First-principles data

Formula, Space group, System, Method, Remark, Result, observed
BAl3N2As2, Cm, -, r2SCAN meta-GGA, -, ΔEf -0.6 eV per atom, -
MgPb3S4, P3m1, -, HISS, without LO-TO splitting, highest optical phonon frequency at Γ 360 cm^-1, -
CaV2Ga4, I4/mmm, -, DFT (PBEsol), -, lowest Γ-point phonon frequency excluding acoustic modes (imaginary reported as negative) 116.7 cm^-1; phonon-limited in-plane resistivity ρab at 300 K 45.70 micro-ohm cm; c-axis electron-phonon resistivity at 300 K 27.37 micro-ohm cm; e-ph coupling constant 0.347; electronic mean free path ℓ at 300 K 4.607 nm, -
VNi5, Cmmm, -, MACE-MPA-0 (machine-learned potential), without LO-TO splitting, highest optical phonon frequency at Γ 266 cm^-1, -
CoIrGe2Si2, R-3m, -, r2SCAN meta-GGA, -, ΔEf -0.2 eV per atom, -
Zr2As, P4/nmm, -, HSE06 hybrid DFT, without LO-TO splitting, highest optical phonon frequency at Γ 316 cm^-1, -
V2MoN3, R32, -, DFT-LDA, -, DOS near EF (about ±0.2 eV) 0.412 states/eV per atom, -
Al4HfZrN4, P2/m, -, HSE06+D3(BJ), -, DOS near EF (about ±0.4 eV) 0.243 states/eV per atom; G_Hill 131.3 GPa; Young's modulus E in the Hill approximation 323.8 GPa; excess enthalpy over a mechanical mixture of R-3m Al2ZrN2 and R-3m Al2HfN2 1.803 meV atom⁻¹; Hill-averaged Poisson ratio 0.233; polycrystalline P-wave velocity 7.607 km s⁻¹, -
InAlN2, Pmm2, -, PET-OMAD-S (machine-learned potential), without LO-TO splitting, highest optical phonon frequency at Γ 721 cm^-1, -
CoAl2, Cmcm, -, PET-OMat-S (machine-learned potential), -, mean atomic volume 13 Å³ per atom, -
SrHgAsI, R-3m, -, vdW-DF3-opt1, -, lowest Γ-point phonon frequency excluding acoustic modes (imaginary reported as negative) 13.36 cm^-1, -
HfCl4, I-42m, -, PET-OMAD-S+D3(BJ) (machine-learned potential), without LO-TO splitting, highest optical phonon frequency at Γ 383 cm^-1, -
BaSrLi, I4mm, -, PET-MAD-S 1.6 (machine-learned potential), -, G_Hill 8.51 GPa; Young's modulus E in the Hill approximation 20.34 GPa; elastic constant C11 22.79 GPa; elastic constant C12 4.31 GPa; elastic constant C13 6.79 GPa; elastic constant C33 18.90 GPa, -
carbon, Fd-3m, "ε_biax = +3% in the (110) plane, all other strains zero", r2SCAN meta-GGA, -, lowest Γ-point phonon frequency excluding acoustic modes (imaginary reported as negative) 1211 cm^-1; average ε∞ 5.911; direction-averaged n(0) 2.431, "unstrained C (diamond, Fd-3m): electronic permittivity 5.9, refractive index 2.4 (293 K)"
aluminium vanadate, P2/c, -, HSE06 hybrid DFT, -, calculated bandgap energy 2.8 eV, -
zinc orthostannate, Cmmm, -, MACE-MPA-0 (machine-learned potential), -, mean atomic volume 12 Å³ per atom, -
ScAlO3, R3c, -, r2SCAN meta-GGA, -, calculated bandgap energy 5.2 eV, -
NbTe2Br2, P-1, -, SevenNet-l3i5+D3(BJ) (machine-learned potential), doubtful: it relaxed to a cell whose proportions differ from the given one's by over 8%, mean atomic volume 28 Å³ per atom, -
Hf2PbSiO8, Cmm2, -, r2SCAN meta-GGA, -, lowest Γ-point phonon frequency excluding acoustic modes (imaginary reported as negative) 68.94 cm^-1; mean phonon thermal conductivity κph at a temperature of 300 K 7.827 W/(m·K); lattice thermal conductivity (κxx + κyy + κzz)/3 at 300 K with one isotope per element 7.846 W/(m·K), -
Y4In3GaSe2, Pm, -, DFT (PBEsol), -, mean atomic volume 24 Å³ per atom, -
BaSrGa, F-43m, -, DFT (PBEsol), -, lowest Γ-point phonon frequency excluding acoustic modes (imaginary reported as negative) 92.15 cm^-1; e-ph coupling constant 0.375; electronic mean free path ℓ at 300 K 3.552 nm, -
Rh2IrSb, I4/mmm, constrained to the Rh2CoSb lattice, DFT (PBEsol), -, DOS near EF (about ±0.2 eV) 1.290 states/eV per atom; average Fermi velocity 2.503 10⁵ m/s, -
HfCdGa2, P4/mmm, -, DFT (PBEsol), -, lowest Γ-point phonon frequency excluding acoustic modes (imaginary reported as negative) 100.6 cm^-1, -
BaGa, R-3m, uniaxial strain ∥ [11-20]: +3%, r2SCAN meta-GGA, -, length of lattice vector c 27.54 Å; ρ 4.263 g/cc; mean nearest-neighbour (NN) spacing 3.008 Å; distance from barium to the closest atom in its first coordination shell 3.460 Å; longest Ba bond length in the first coordination shell 3.561 Å; average strain perpendicular to the loading direction -0.339 %, -